Simulation summary

1. SrRh2Sn2 [P4/nmm]: optPBE-vdW electronic DOS in a window of about ±0.2 eV centered on the Fermi energy 0.570 states/eV per atom
2. BaGaAl [P-6m2], (11-20) facet, slab thickness = 13.3 Å: DFT-HSE06 electronic DOS in a window of about ±0.2 eV centered on the Fermi energy 0.537 states/eV per atom
3. MoPt5Cu4 [P4/mmm], (110) surface, 7.8 Å film: DFT-PBEsol electronic DOS in a window of about ±0.2 eV centered on the Fermi energy 0.801 states/eV per atom
4. Y2SiSe [R-3m], (11-20) facet, slab thickness = 8.1 Å: DFT-PBEsol electronic DOS in a window of about ±0.2 eV centered on the Fermi energy 0.449 states/eV per atom
5. Ni8Te [I4/mmm], (001) facet, slab thickness = 3.6 Å: DFT-r2SCAN electronic DOS in a window of about ±0.2 eV centered on the Fermi energy 1.100 states/eV per atom, spin polarisation near the Fermi level -68.36 %, highest spin magnetic moment among all atomic sites 0.683 μ_B
6. FePtCu2 [I-4m2]: HSE03 electronic DOS in a window of about ±0.2 eV centered on the Fermi energy 0.230 states/eV per atom, spin polarisation near the Fermi level -10.76 %, highest spin magnetic moment among all atomic sites 3.485 μ_B
7. K2MgCoH6 [P-3m1], (11-20) surface, 11.5 Å film: DFT-HSE06 electronic DOS in a window of about ±0.2 eV centered on the Fermi energy 0.252 states/eV per atom
8. TiRh3 [P6_3/mmc], (10-11) facet, slab thickness = 9.5 Å: DFT-PBEsol electronic DOS in a window of about ±0.2 eV centered on the Fermi energy 0.941 states/eV per atom
9. Mg3RhAg2, thin (101)-oriented layer, ~9 Å thick, indexed on the ordered crystal's axes, outermost Ag replaced by Au: DFT-HSE06 electronic DOS in a window of about ±0.2 eV centered on the Fermi energy 0.334 states/eV per atom
10. Au5Cu [Amm2], (010) facet, slab thickness = 4.3 Å: DFT-PBEsol (remark: doubtful) electronic DOS in a window of about ±0.2 eV centered on the Fermi energy 0.285 states/eV per atom
11. Zr2PtGa2 [P4/mbm], (100) surface, 6.5 Å film: DFT-HSE06 electronic DOS in a window of about ±0.2 eV centered on the Fermi energy 0.593 states/eV per atom
12. Ti3Ir2Zn3 [P-62m]: r²SCAN+SOC electronic DOS in a window of about ±0.2 eV centered on the Fermi energy 0.560 states/eV per atom